DFT results

According to r²SCAN, TaMoW6 [Cmmm] has an isotropic shear modulus μ (Hill approximation) of 146.3 GPa, a VRH Young's modulus of 377.7 GPa, a VRH Poisson's ratio of 0.291, a longitudinal sound velocity v_l (polycrystalline) of 5.275 km/s, a transverse acoustic velocity v_T in polycrystalline form of 2.866 km/s and a Debye temperature from elastic constants of 377.1 K. According to MACE-MPA-0 (machine-learned potential), Hf₄InC₂Bi [P6̄m2] has an isotropic shear modulus μ (Hill approximation) of 73.27 GPa, a VRH Young's modulus of 186.5 GPa, a c11 of 245.1 GPa, a c12 of 100.4 GPa, a c13 of 79.25 GPa and a c33 of 224.8 GPa. According to MACE-MPA-0 (machine-learned potential), Pt₄Ni₄Ga [I4/mmm] has an isotropic shear modulus μ (Hill approximation) of 80.77 GPa, a VRH Young's modulus of 215.7 GPa, a c11 of 328.7 GPa, a c12 of 141.3 GPa, a c13 of 181.6 GPa and a c33 of 296.6 GPa. At the MACE-MPA-0 (machine-learned potential) level, MnGeF₆ [P1̄] shows an isotropic shear modulus μ (Hill approximation) of 24.56 GPa, a VRH Young's modulus of 59.65 GPa, a maximum zone-centre phonon frequency ω_max of the modelled cell of 609.5 cm-1, a VRH Poisson's ratio of 0.214, a longitudinal sound velocity v_l (polycrystalline) of 4.435 km/s and a transverse acoustic velocity v_T in polycrystalline form of 2.674 km/s. At the PET-MAD-S 1.6+D3(BJ) (machine-learned potential) level, ordered Bi₂Se₀.₅S₀.₅Te₂ [C2/m] (C2/m ordered phase, 100% dissimilar pairs) shows an isotropic shear modulus μ (Hill approximation) of 15.83 GPa, a VRH Young's modulus of 40.39 GPa, a maximum zone-centre phonon frequency ω_max of the modelled cell of 210.3 cm-1, a relative energy E_rel (reference: Pm ordering) of 0.194 meV atom⁻¹ and a VRH Poisson's ratio of 0.276. According to SevenNet-0+D3(BJ) (machine-learned potential), KAg₂PCl₆ [R3] (remark: doubtful: it relaxed to a cell whose proportions differ from the given one's by over 8%) has an isotropic shear modulus μ (Hill approximation) of 1.63 GPa, a VRH Young's modulus of 4.60 GPa, a c11 of 13.70 GPa, a c12 of 8.58 GPa, a c13 of 5.48 GPa and a c33 of 11.49 GPa. At the rigid-ion Morse (force field) level, SrFe₂O₄ [Imma] (remark: doubtful: it relaxed to a cell whose proportions differ from the given one's by over 8%) shows an isotropic shear modulus μ (Hill approximation) of 36.06 GPa, a VRH Young's modulus of 99.88 GPa, a VRH Poisson's ratio of 0.385, a longitudinal sound velocity v_l (polycrystalline) of 6.168 km/s, a transverse acoustic velocity v_T in polycrystalline form of 2.666 km/s and a Debye temperature from elastic constants of 388.3 K. According to SevenNet-l3i5 (machine-learned potential), RbKNaP [P6₃mc] has an isotropic shear modulus μ (Hill approximation) of 9.00 GPa, a VRH Young's modulus of 22.96 GPa, a c11 of 32.01 GPa, a c12 of 13.51 GPa, a c13 of 11.44 GPa and a c33 of 21.06 GPa. According to SevenNet-0 (machine-learned potential), Bi₄GeSe₃ [P2/c] (remark: doubtful: it relaxed to a cell whose proportions differ from the given one's by over 8%) has an isotropic shear modulus μ (Hill approximation) of 10.97 GPa, a VRH Young's modulus of 30.72 GPa, a VRH Poisson's ratio of 0.400, a longitudinal sound velocity v_l (polycrystalline) of 2.831 km/s, a transverse acoustic velocity v_T in polycrystalline form of 1.154 km/s and a Debye temperature from elastic constants of 126.8 K. According to PET-OMat-S (machine-learned potential), Nb8Fe [I4/mmm] has an isotropic shear modulus μ (Hill approximation) of 28.84 GPa, a VRH Young's modulus of 82.12 GPa, a c11 of 253.5 GPa, a c12 of 132.4 GPa, a c13 of 142.0 GPa and a c33 of 272.1 GPa. At the LDA level, ordered GaAs₀.₇₅Sb₀.₂₅ [P4̄3m] shows an isotropic shear modulus μ (Hill approximation) of 38.98 GPa, a VRH Young's modulus of 98.38 GPa, a c11 of 105.8 GPa, a c12 of 50.38 GPa, a c44 of 48.98 GPa and a VRH Poisson's ratio of 0.262. At the SevenNet-0 (machine-learned potential) level, La₄MnPdN₄ [Cmmm] shows an isotropic shear modulus μ (Hill approximation) of 35.67 GPa, a VRH Young's modulus of 95.83 GPa, a VRH Poisson's ratio of 0.343, a longitudinal sound velocity v_l (polycrystalline) of 4.587 km/s, a transverse acoustic velocity v_T in polycrystalline form of 2.241 km/s and a Debye temperature from elastic constants of 285.6 K. At the MACE-MPA-0 (machine-learned potential) level, TaTi₃O₈ [R3̄] shows an isotropic shear modulus μ (Hill approximation) of 95.65 GPa, a VRH Young's modulus of 252.5 GPa, a c11 of 380.1 GPa, a c12 of 164.5 GPa, a c13 of 192.8 GPa and a c33 of 266.9 GPa. At the PET-OMat-S (machine-learned potential) level, Ru₆Ga₅P [Immm] shows an isotropic shear modulus μ (Hill approximation) of 78.78 GPa, a VRH Young's modulus of 209.1 GPa, a VRH Poisson's ratio of 0.327, a longitudinal sound velocity v_l (polycrystalline) of 5.541 km/s, a transverse acoustic velocity v_T in polycrystalline form of 2.807 km/s and a Debye temperature from elastic constants of 392.0 K. According to MACE-MPA-0 (machine-learned potential), CdZn₂S₃ [P3m1] has an isotropic shear modulus μ (Hill approximation) of 22.94 GPa, a VRH Young's modulus of 61.18 GPa, a c11 of 97.83 GPa, a c12 of 41.97 GPa, a c13 of 38.07 GPa and a c33 of 120.8 GPa. At the PET-OMat-S (machine-learned potential) level, RhCo₆Al [P6̄m2] shows an isotropic shear modulus μ (Hill approximation) of 73.49 GPa, a VRH Young's modulus of 178.9 GPa, a c11 of 205.7 GPa, a c12 of 81.46 GPa, a c13 of 25.36 GPa and a c33 of 274.0 GPa. According to PBEsol, Zr₂VNiGe₂ [P4̄m2] has an isotropic shear modulus μ (Hill approximation) of 77.69 GPa, a VRH Young's modulus of 200.0 GPa, a c11 of 227.9 GPa, a c12 of 141.5 GPa, a c13 of 97.50 GPa and a c33 of 281.8 GPa. According to PET-OMat-S (machine-learned potential), Fe₂Ni₃Pd₄ [C2/m] has an isotropic shear modulus μ (Hill approximation) of 69.76 GPa, a VRH Young's modulus of 177.1 GPa, a VRH Poisson's ratio of 0.269, a longitudinal sound velocity v_l (polycrystalline) of 4.700 km/s, a transverse acoustic velocity v_T in polycrystalline form of 2.641 km/s and a Debye temperature from elastic constants of 370.6 K. At the PET-MAD-S 1.6 (machine-learned potential) level, ordered Mg₀.₅Cd₀.₅SiAs₂ [Aem2] shows an isotropic shear modulus μ (Hill approximation) of 28.53 GPa, a VRH Young's modulus of 73.56 GPa, a maximum zone-centre phonon frequency ω_max of the modelled cell of 404.3 cm-1, a relative energy E_rel (reference: I4̄ ordering) of 43.27 meV atom⁻¹, a VRH Poisson's ratio of 0.289 and a longitudinal sound velocity v_l (polycrystalline) of 4.745 km/s. At the PET-MAD-S 1.6 (machine-learned potential) level, Ba₂IrRhBi₂F₂ [P4̄m2] shows an isotropic shear modulus μ (Hill approximation) of 22.23 GPa, a VRH Young's modulus of 58.64 GPa, a c11 of 95.15 GPa, a c12 of 31.18 GPa, a c13 of 47.60 GPa and a c33 of 54.91 GPa. At the r²SCAN level, ScMnGa [P4/nmm] (remark: doubtful) shows an isotropic shear modulus μ (Hill approximation) of 46.24 GPa, a VRH Young's modulus of 116.4 GPa, a c11 of 112.2 GPa, a c12 of 86.95 GPa, a c13 of 38.41 GPa and a c33 of 171.3 GPa. At the r²SCAN level, ordered In₀.₂₅Al₀.₇₅P₀.₂₅As₀.₇₅ [Pmm2] shows an isotropic shear modulus μ (Hill approximation) of 41.57 GPa, a VRH Young's modulus of 105.3 GPa, a VRH Poisson's ratio of 0.266, a calculated Vickers hardness (empirical relation) of 6.278 GPa and a longitudinal sound velocity v_l (polycrystalline) of 5.717 km/s. According to PBEsol, YInOSe₂ [P4/nmm] has an isotropic shear modulus μ (Hill approximation) of 33.51 GPa, a VRH Young's modulus of 87.82 GPa, a c11 of 136.2 GPa, a c12 of 53.59 GPa and a c13 of 50.94 GPa. According to PBEsol, Cu₃NbTe₄ [I4̄2m] has an isotropic shear modulus μ (Hill approximation) of 8.76 GPa, a VRH Young's modulus of 25.07 GPa, a c11 of 71.09 GPa, a c12 of 57.62 GPa, a c13 of 54.77 GPa and a c33 of 73.29 GPa.